compound; space group; system; theory; remark; result
Mg5RhAg intermetallic; #123; -; DFT (PBEsol); -; lowest optical phonon at the zone centre (negative if imaginary) 76.45 cm⁻¹
CsInTlBi intermetallic; #160; -; DFT (PBEsol); without LO-TO splitting; highest zone-center phonon frequency 92 cm-1
ZrTiV3Co intermetallic; #160; -; DFT (PBEsol); -; volume 15 Å³/atom
MoRu6Co3 intermetallic; #156; -; r2SCAN meta-GGA; -; "density of states within about 0.2 eV of the Fermi level 0.874 states/eV per atom; spin polarisation near the Fermi level -21.79 %; largest spin moment on one atom 1.940 μB"
C7H5BrSe2; #4; -; HSE06+D3(BJ); -; mean electron effective mass 2.24 m_e
tungsten vanadium tin sulfide W2VSnS8; #44; (010) in-plane biaxial strain of -1.5%; BEEF-vdW; -; "density of states within about 0.4 eV of the Fermi level 0.243 states/eV per atom; spin polarisation near the Fermi level 31.86 %; largest spin moment on one atom 1.157 μB"
K3TaSe4; I-42m; -; r2SCAN meta-GGA; -; lowest optical phonon at the zone centre (negative if imaginary) 15.70 cm⁻¹
lanthanum ruthenium iron silicide La2RuFeSi4; #38; -; PBEsol+DMFT; -; "largest lasting moment of a d shell in the paramagnet 0.402 μB; largest instantaneous moment of a d shell 1.757 μB; mass enhancement of the quasiparticles 1.238"